ordered Mg0.5Zn0.5O (R-3m) by DFT (LDA) -> unit-cell parameter a 2.973 Å, unit-cell edge length c 14.44 Å
FeCoB2 (Pmn21), (100) surface, 4.5 Å film by DFT-PBEsol -> density of states within about 0.2 eV of the Fermi energy 0.673 states/eV per atom, spin polarization ratio near the Fermi energy -37.72 %, maximum spin magnetic moment on a single atom 1.801 Bohr magnetons
PdNiGe2 (Pmn2_1) by DFT-PBEsol -> unit-cell parameter a 3.514 Å, unit-cell parameter b 5.535 Å, unit-cell edge length c 5.980 Å, volumetric mass density 8.861 g cm⁻³, average nearest-neighbor distance 2.405 Å, minimum distance between any two atoms 2.396 Å
In2GaSb3 (Imm2) by DFT (r2SCAN) -> average volume per atom 33 Å^3/atom
WGeSi (Cmcm), (010) surface, 16.1 Å film by PW91 -> work function φ 4.3 eV
Ga3BAs4 (P-43m), neutral As-on-B antisite, 32-atom cell, from the pure elements by DFT-PBE -> ΔE_f 0.4 eV
A-type Y2O3(0001) surface, film thickness 11.8 Å by HSE06@PBE -> EA 1.8 eV [measured: Y2O3 (Ia-3): electron affinity = 1.84 eV]
Ti2NbN3(001) surface (I4/mmm), film thickness 12.8 Å by PET-OMat-S (machine-learned potential) -> surface energy γ 1.2 J m⁻²
LaAsTe (Pnma), (010) surface, 4.1 Å film by DFT (r2SCAN) -> ionization potential (IP) 5.2 eV
Mg3CTe (Pm-3m), Bi substituting for Te, 1 in 8 by vdW-DF-cx (remark: doubtful: it includes the strain energy of another functional's geometry) -> substitutional energy 1.6 eV
ZrGeSi4O12 (C222) by DFT-PBEsol (remark: doubtful) -> orientationally averaged effective hole mass (harmonic average) 2.525 mₑ
In2SbBi(010) surface (P2_1/m), film thickness 7.2 Å by DFT-PBE (remark: doubtful) -> density of states within about 0.2 eV of the Fermi energy 0.503 states/eV per atom
TiNiGe2(100) surface (Pmn2_1), film thickness 7.7 Å by DFT (r2SCAN) -> work function φ 4.4 eV
LiBiI4(110) surface (Imma), film thickness 6.3 Å by DFT-PBE -> ionization potential (IP) 6.3 eV
ordered GeSe0.5S1.5 (P1) by DFT-PBEsol (remark: doubtful: the cell and its end members may not have kept one structure) -> mixing energy relative to GeSe2 and GeS2 in the Fdd2 structure 2.004 meV per atom
MnCoGe (P63/mmc), (11-20) surface, 8.0 Å film by DFT-PBEsol -> average nearest-neighbor distance 2.386 Å, film thickness (nucleus to nucleus) 6.355 Å, minimum distance between any two atoms 2.281 Å
Hg2GeO4 (Fddd) by PBE+D3(BJ) -> calculated energy gap 0.9 eV
TiSiN2O (P2_1) by MACE-MPA-0 (machine-learned potential) -> heat of formation -1.7 eV atom⁻¹
CoNiSbI (P3m1), (11-20) surface, 7.8 Å film by PET-OMat-S (machine-learned potential) -> surface energy γ 0.5 J m⁻²
TiN by SCAN -> density of states within about 0.4 eV of the Fermi energy 0.385 states/eV per atom
AlB2(11-20) surface (P6/mmm), film thickness 9.0 Å by rev-vdW-DF2 -> work function φ 5.0 eV
L12 Fe3Ni (Pm-3m) by PW91 -> magnetization M 2.0 Bohr magnetons per atom
Fe2PAsSe6 (Cm), freestanding sheet, 1 monolayer by rev-vdW-DF2 -> cleavage energy 0.4 J m⁻²
YTaO4(100) surface (P2_1), film thickness 5.2 Å by DFT-PBE -> surface energy γ 1.0 J m⁻²